Simulation summary

r2SCAN+rVV10 run on α-cristobalite SiO2(101) surface with 2.4 OSi(CH3)3 and 2.4 OH groups per nm², O atom (in C2HF3O2; bonded to H and C) of reacted CF3COOH (turned into C3H4F3O2 (with CH3 from the slab, on Si)), surface coverage 0.61 nm⁻² (remark: one of several forms of this termination; other products may be lower) finished: O-H bond distance = 0.97 angstrom, O-C bond distance = 1.41 angstrom, vertical position with respect to the top non-H surface atom prior to adsorption = 0.8 angstrom
DFT (r2SCAN) run on InGaZnO4 quenched into the amorphous state at 270 K ps⁻¹, H atom (neighbours Ga at 1.57 Å (which has 3 O); nearest O at 2.66 and 2.68 Å) at an O vacancy holding one H (charge -1; as H on metal; the missing O was bonded to 2 In, 1 Ga and 1 Zn; nearest metals In at 1.9 Å, Ga at 1.9 Å, Zn at 2.0 Å, In at 2.7 Å and Ga at 3.6 Å) (remark: such values missed their lab check, which had only other elements; a learned potential made the glass; it may ionize in a larger cell; metals trap two of the electrons, and in HSE06 such forms are almost never as stable as charge +1) finished: ²H QCC (C_Q) = 0.072 MHz, EFG asymmetry parameter η = 0.06
PBEsol ΔSCF on r2SCAN+rVV10 geometries run on Si(100)-p(2×2) (clean, buckled dimers), surface Si atom (bonded to 3 Si, and to O of the adsorbate; 0.4 Å below the adsorbate-free surface's top heavy atom; one of 2 alike) beside intact adsorbed SO2, surface coverage 0.85 nm⁻² (remark: its lab check passed, but had no case like this) finished: Si 2p3/2 binding energy (referenced to the vacuum level of the adsorbate-free surface, calibrated to one measured line) = 104.90 eV, XPS chemical shift of Si 2p3/2 from the substrate component = 0.56 eV
HSE06-D3//r2SCAN+rVV10 run on CoCp2 adsorbed on fluorinated monoclinic HfO2(001), with 7.6 bridging F per nm², not dissociated, surface concentration 0.95E14 cm-2 (remark: not checked against measurements; one of several forms of this termination; the surface is metastable, as it has a lower form) finished: electronic adsorption energy ΔE_ads, exothermic negative = -1.03 eV